{"formula": "CuAgAl₂S₂Se₂", "sg": "P1", "xc": "PW91", "remark": "doubtful: it includes the strain energy of another functional's geometry", "enthalpy of mixing ΔH_mix from the Cc end members CuAlSSe and AgAlSSe [meV atom⁻¹]": 10.86}